Calculated properties

Crystal; Symmetry; Case; Theory; Electronic density of states near the Fermi level (within about 0.4 eV) [states/eV per atom]
Pd3S4; Fd-3m; Pd(i)^×, 56 atoms per supercell; r2SCAN; 0.412
Ni5AlAs; P4/mmm; -; LDA; 0.380